DFT results

| crystal | space group | method | result |
|---|---|---|---|
| V3SCl7 | Cm, no. 8 | r2SCAN+U+rVV10 | NN V–S separation 2.33 Å; NN V–Cl separation 2.36 Å |
| barium vanadium oxide (BaV6O11) | Cmcm, no. 63 | r2SCAN+U | NN V–O separation 1.84 Å; NN Ba–O separation 2.81 Å |
| CCPS (CuCrP2S6) | P21/c, no. 14 | r2SCAN+rVV10 | NN P–S separation 2.01 Å; NN Cu–S separation 2.19 Å; NN Cr–S separation 2.43 Å |
| barium lanthanum cobalt oxide (Ba2La2Co4O11) | Pmmm, no. 47 | r2SCAN | NN Co–O separation 1.84 Å; NN La–O separation 2.57 Å; NN Ba–O separation 2.79 Å |
| CuCo(PO4)2 | P21/m, no. 11 | r2SCAN | NN P–O separation 1.50 Å; NN Cu–O separation 1.80 Å; NN Co–O separation 1.91 Å |
| chromium(III) fluoride (CrF3) | R-3c, no. 167 | r2SCAN+U | NN Cr–F separation 1.91 Å |
| Tl2ZrSeS2 | P21/m, no. 11 | r2SCAN+rVV10 | NN Zr–S separation 2.56 Å; NN Zr–Se separation 2.63 Å; NN Tl–Se separation 3.06 Å |
| intermetallic Ba3Rh | Cmcm, no. 63 | r2SCAN+rVV10 | NN Ba–Rh separation 3.01 Å |
| zirconium tantalum carbide (ZrTa3C4) | I4/mmm, no. 139 | r2SCAN | NN Ta–C separation 2.23 Å; NN Zr–C separation 2.26 Å |
| scandium titanium nitride (Sc5Ti3N8) | R-3m, no. 166 | r2SCAN | NN Ti–N separation 2.15 Å; NN Sc–N separation 2.19 Å |
| Bi2GeS4 | R-3m, no. 166 | r2SCAN+rVV10 | NN Bi–S separation 2.71 Å; NN Ge–S separation 2.73 Å |
| GeP | R-3m | r2SCAN+rVV10 | NN Ge–P separation 2.34 Å |
| lanthanum iron sulfide (La2Fe2S5) | Cmc21, no. 36 | r2SCAN | NN Fe–S separation 2.33 Å; NN La–S separation 2.93 Å |
| tetragonal perovskite SRO | I4/mcm, no. 140 | r2SCAN | NN Ru–O separation 1.98 Å; NN Sr–O separation 2.56 Å |
| HfPoS | P3m1, no. 156 | r2SCAN+rVV10 | NN Hf–S separation 2.54 Å; NN Hf–Po separation 2.97 Å |
| pyrochlore iridate Y2Ir2O7 | - | r2SCAN | NN Ir–O separation 2.00 Å; NN Y–O separation 2.20 Å |
| Ta5B6 | Cmmm | r2SCAN | B–B nearest-neighbor distance 1.80 Å; NN Ta–B separation 2.36 Å |
| scandium monotelluride (ScTe) | P63/mmc, no. 194 | r2SCAN | NN Sc–Te separation 2.89 Å |
| TeI3Cl | Pmn21 | r2SCAN+rVV10 | NN Te–Cl separation 2.42 Å; NN Te–I separation 2.79 Å |
| scandium bismuth sulfide (Sc4BiS2) | Cmcm, no. 63 | r2SCAN | NN Sc–S separation 2.50 Å; NN Sc–Bi separation 2.94 Å |
| lanthanum heptatantalate (LaTa7O19) | P-6c2, no. 188 | r2SCAN | NN Ta–O separation 1.91 Å; NN La–O separation 2.47 Å |
| tantalum iridium telluride (TaIrTe4) | Cm, no. 8 | r2SCAN+rVV10 | NN Ta–Te separation 2.64 Å; NN Ir–Te separation 2.67 Å |
| GdVO4 | I41/amd | r2SCAN | NN V–O separation 1.71 Å; NN Gd–O separation 2.34 Å |
| CeP2O6F2 | P-3m1 | r2SCAN+rVV10 | NN P–O separation 1.51 Å; NN P–F separation 1.55 Å; NN Ce–O separation 2.23 Å |
| HfS2Cl2 | C2/m | r2SCAN+rVV10 | S–S nearest-neighbor distance 2.07 Å; NN Hf–Cl separation 2.53 Å |
| bismuth indium oxide (BiInO2) | P63/mmc, no. 194 | r2SCAN | NN In–O separation 2.21 Å; NN Bi–O separation 2.38 Å |
| Ca19Ag8N7 | Fm-3m | r2SCAN | NN Ca–N separation 2.33 Å; Ag–Ag nearest-neighbor distance 2.96 Å |
| Pb2CdO2Br2 | C2/m, no. 12 | r2SCAN+rVV10 | NN Cd–O separation 2.15 Å; NN Pb–O separation 2.30 Å; NN Cd–Br separation 2.87 Å |
| BiIn3Te2 | I4/mmm | r2SCAN+rVV10 | NN In–Te separation 3.02 Å; NN Bi–In separation 3.07 Å |
| M'-yttrium tantalate | - | r2SCAN | NN Ta–O separation 1.87 Å; NN Y–O separation 2.29 Å |
| C5H4AgN2O6Re | P21/c, no. 14 | r2SCAN+rVV10 | NN O–H separation 1.01 Å; NN C–H separation 1.08 Å; NN C–O separation 1.22 Å; NN C–N separation 1.33 Å; NN Re–O separation 1.72 Å; NN Ag–N separation 2.23 Å |
| calcium bismuth oxide (CaBiO3) | P21/c, no. 14 | r2SCAN | NN Bi–O separation 2.10 Å; NN Ca–O separation 2.33 Å |